DFT results

Q: What does HISS give for Ti₂NiAl (space group I4/mmm)?
A: The near-Fermi-level density of states (DOS, window half-width ≈ 0.4 eV) is 0.614 states/eV per atom.

Q: What does PBEsol give for Ca₃Ga₂Ge₂ (space group Immm)?
A: The min. optical phonon freq. at Γ (imag. as negative) is 64.53 cm-1.

Q: What does PBEsol give for LiCdPSe4 (space group I-4)?
A: The volume is 26.2 Å3/atom.

Task: estimate the rev-vdW-DF2 result for a sheet of SiTe (space group Cmc2₁) (2L).
Answer: electron affinity 4.18 eV

Q: What does PBEsol give for neutral Va_Au (site 5 of 5) in La₂Au₇Al₃ (space group P2/m) (supercell size: 24 atoms, reference: pure elements)?
A: The defect formation energy is 1.27 eV.

Task: estimate the SOGGA result for the (11-20) surface of IrCo2Pt (space group R-3m) (7.9 Å film) (remark: doubtful: it includes the strain energy of another functional's geometry).
Answer: surface energy σ 2.85 J m-2

Q: What does PBEsol give for Ti substituting for Nb in LiNbO2 (space group R3m) (1 in 13)?
A: The calculated max. energy gap near E_F is 1.608 eV and the calculated electronic gap between occupied and empty levels is 0.000 eV.

Task: estimate the vdW-DF-cx result for the (101) surface of Hf₃Fe₂In (space group P4/mmm) (film thickness 11.7 Å).
Answer: near-Fermi-level density of states (DOS, window half-width ≈ 0.2 eV) 0.848 states/eV per atom

Task: estimate the r²SCAN result for neutral Va_N (site 1 of 7) in Sc₄In₃N₇ (space group Imm2) (simulation box of 28 atoms).
Answer: average outward displacement of the defect's nearest neighbors 0.018 Å and displacement d_max of the most displaced host atom 0.098 Å

Task: estimate the HSE06 result for Se_Nb in palmierite-type Ba₃Nb₂O₈ (1 out of 4).
Answer: calculated max. energy gap near E_F 2.392 eV, calculated electronic gap between occupied and empty levels 1.303 eV and maximum spin magnetic moment on a single atom 0.223 μB

Q: What does HSE06 give for the (100) surface of Pt2Pd3Zn2 (space group C2/m) (13.1 Å film)?
A: The electron work function is 4.78 eV.

Task: estimate the PBEsol+DMFT result for the (100) surface of LaNi2BiSb (space group P4/nmm) (9.1 Å film).
Answer: largest lasting magnetic moment of any d shell in the paramagnetic regime 0.151 μB, max. instantaneous d moment 0.982 μB and quasiparticle mass enhancement 1.297

Task: estimate the HSE12 result for the (100) surface of VBiO₃ (space group Pnma) (film thickness 8.4 Å).
Answer: calculated bandgap energy 2.49 eV

Task: estimate the r²SCAN result for Y4InSe3 (space group I4/mmm).
Answer: near-Fermi-level density of states (DOS, window half-width ≈ 0.4 eV) 0.279 states/eV per atom

Task: estimate the PBEsol result for a neutral Sr vacancy in SrPt4Ge2 (space group P42/mnm) (28-atom cell).
Answer: near-Fermi-level density of states (DOS, window half-width ≈ 0.4 eV) 0.387 states/eV per atom

Q: What does r2SCAN+SOC give for In_Ge in Ru₄GeSi₃ (space group P4/mmm) (1 out of 4)?
A: The near-Fermi-level density of states (DOS, window half-width ≈ 0.4 eV) is 0.190 states/eV per atom.

Task: estimate the r2SCAN+SOC result for a neutral Zn vacancy (site 1 of 3) in La2RhAu3Zn4 (space group P-4m2) (30-atom cell).
Answer: near-Fermi-level density of states (DOS, window half-width ≈ 0.4 eV) 0.567 states/eV per atom

Q: What does r²SCAN give for anti-CdI2-type CTa₂?
A: The unit-cell parameter a is 3.113 Å and the c-axis lattice parameter is 4.947 Å.
In experiments on CTa2 (P-3m1), a = 3.091 Å (α, hexagonal).

Q: What does HSE06 give for LiNaPb₂Br₆ (space group R3)?
A: The calculated bandgap energy is 3.95 eV.

Task: estimate the r²SCAN result for the (010) surface of IrSnTe₄ (space group C2/m) (film thickness 8.2 Å).
Answer: near-Fermi-level density of states (DOS, window half-width ≈ 0.2 eV) 0.503 states/eV per atom

Task: estimate the r²SCAN result for the (100) surface of SrInP (space group Pnma) (film thickness 11.1 Å).
Answer: near-Fermi-level density of states (DOS, window half-width ≈ 0.2 eV) 0.383 states/eV per atom

Task: estimate the r²SCAN result for a neutral Pt-on-Ni antisite (site 1 of 2) in CoPtNi6 (space group P-6m2) (24-atom cell, from the pure elements).
Answer: defect formation energy -0.08 eV

Task: estimate the vdW-DF2 result for a (001) film of Cr₃Co (thickness ≈ 8 Å, indexed as {110} in the underlying cubic cell, Cu substituted for the outermost Co) (remark: doubtful).
Answer: electron work function 5.08 eV

Q: What does HSE06 give for the (100) surface of CaLa₄Te₅ (space group I4/mmm) (film thickness 9.0 Å)?
A: The electron work function is 2.77 eV.

Task: estimate the PBEsol result for Ni_Co in SrCo₂Ga₃ (space group Cmcm) (1 out of 8).
Answer: near-Fermi-level density of states (DOS, window half-width ≈ 0.4 eV) 0.687 states/eV per atom

Task: estimate the PBEsol result for the (112̄0) surface of Hf₂GaN (space group R3m) (film thickness 9.5 Å).
Answer: electron work function 3.41 eV

Q: What does HSE06 give for Sn_As (site 2 of 2) in Ti₃Ni₄As₄ (space group I4̄2m) (1 out of 12) (remark: doubtful: it includes the strain energy of another functional's geometry)?
A: The ΔE_sub is 1.83 eV.

Task: estimate the rVV10 result for the (112̄0) surface of Ti₂AgAl₃ (space group P3m1) (film thickness 8.7 Å).
Answer: near-Fermi-level density of states (DOS, window half-width ≈ 0.2 eV) 0.833 states/eV per atom

Task: estimate the PET-OMat-S (machine-learned potential) result for Au6In2BiSb3 (space group Pm).
Answer: G_VRH 13.73 GPa, Hill Young's modulus E_H 38.78 GPa, highest zone-center phonon frequency of the computed cell 160.0 cm-1, ΔH_mix relative to Au₃InBi₂ (Cmcm) and Au₃InSb₂ (Cmcm) -0.809 meV atom⁻¹, Voigt-Reuss-Hill Poisson ratio ν_VRH 0.412 and polycrystalline longitudinal elastic wave velocity v_l 2.855 km/s

Q: What does HLE17 give for the (110) surface of CsKPdH₂ (space group I4mm) (film thickness 12.0 Å)?
A: The electron affinity is 1.46 eV.

Task: estimate the r²SCAN result for a neutral Co-on-Cu antisite in NbCo4Cu (space group F-43m) (24-atom cell, from the pure elements).
Answer: defect formation energy -0.08 eV

Task: estimate the LDA result for LaRhSi₂ (space group P2₁/m).
Answer: near-Fermi-level density of states (DOS, window half-width ≈ 0.2 eV) 0.654 states/eV per atom